| Crystal | System | Method | Quadrupole coupling eQVzz/h of ⁹¹Zr [MHz] | Net spin on the atom (in its Voronoi cell) [electrons] |
|---|---|---|---|---|
| monoclinic ZrO2 | O vacancy next to Sc replacing Zr, charge +2, spin 1/2, on the O site with 3 Zr at a mean 2.09 Å, about C1 symmetry, nucleus: Zr with 7 O at 2.05 to 2.36 Å, 2.36 Å from the atom with the most spin | DD-PBE0 on HSE06 geometries | -37.9 | -0.009 |